Compound, Space group, measured, Method, Formation energy per atom [eV per atom]
rhombohedral KAgPdBr₆, #146, -, r2SCAN+rVV10, -0.68
trigonal SrLaO₂F, #156, -, HSE, -3.47
cubic AgPt₃O₄, #223, -, r²SCAN, -0.45
orthorhombic Si₂P₂S, #36, -, HSEsol, -0.30
tetragonal LiCr₂F₆, #136, -, r²SCAN, -2.99
monoclinic Mn(SO₄)F, #15, -, r²SCAN, -1.85
PdF3, P42nm, "Pd2F6 (R-3): formation enthalpy = -967.4 kJ/mol, or -1.253 eV/atom (298.15 K, fluorine bomb calorimetry)", r²SCAN, -1.45
rhombohedral NaGd₃As₂S₂, #166, -, r2SCAN+rVV10, -1.84